Simulation summary

formula & system & method & remark & Gibbs free energy of activation ΔG‡ at 25 °C for the greatest climb from the reactants or any previously reached minimum [kJ mol⁻¹] \\
\hline
Ge–O bond cleavage in Ge(OH)₃-OSiH₃ (a cluster model of SiGe oxide) by H₃PO₄ in aqueous solution & 6 further explicit waters, etchant at 1 mol/L, an alternative to the lowest path found, associative path & LC-ωPBE-D3(BJ)/SMD//B3LYP-D4 & this method missed its lab check & 54.0 \\